1. C4S6 [P2_1/c], -3% biaxial strain parallel to (010), zero out-of-plane strain: DD-RSH-CAM theoretical lowest direct bandgap 3.105 eV
2. La5ZnPb3 [P6_3/mcm], biaxial ε_∥ = -0.8%, (0001) plane: PET-OMAD-S (machine-learned potential) total energy per atom referenced to zero strain 1.164 meV per atom, average in-plane stress (σ_xx + σ_yy)/2 (tensile > 0) -0.767 GPa
3. K2Cu3Br5 [C2/m]: r2SCAN conduction-band effective mass 0.32 m0
4. BaMgAg [P4/nmm]: PBEsol second-order elastic constant C33 24.48 GPa, second-order elastic constant C44 10.90 GPa, isotropic Poisson ratio (VRH) 0.376, polycrystalline longitudinal sound velocity 2.608 km/s, speed of sound (shear waves, polycrystal) 1.163 km/s, Θ_D (elastic) 125.6 K
5. AgAuZnSiTe4 [I-4]: CAM-B3LYP V/N 30.1 Å³/atom
6. CaIn2Po4 [I422]: HSE06 theoretical E_g 0.70 eV
7. Cr2Ga2SeS5 [Cm], (001)-layered antiferromagnetic order: HSE06 theoretical lowest direct bandgap 2.408 eV, largest single-site spin moment (m_max) 3.084 μB
8. CdSiP2 [I-42d]: PBEsol formation energy per atom -0.21 eV/atom; vs measured: formation enthalpy = -108.8 kJ/mol
9. AgSbS2 [Pma2]: rev-vdW-DF2 ρ 5.591 g/cm^3, average nearest-neighbor distance 2.503 Å, lattice parameter a 5.489 Å, lattice parameter b 5.503 Å, lattice parameter c 5.777 Å, S-site bond distance averaged over the first neighbor shell 2.617 Å; vs measured: AgSbS2 (miargyrite, C2/c): density = 5.25 g/cm³
10. NbV4Rh [F-43m], uniaxial strain ∥ [001]: -1.5%: HSE06 theoretical E_g 0.00 eV
11. Sn2ZnO2Cl2 [C2/m]: r2SCAN reciprocal of the direction-averaged inverse hole effective mass 0.849 m0
12. Fe2Pd12ZnHg [I4/mmm], ferromagnetic: SOGGA11 magnetic moment 0.51 μB/atom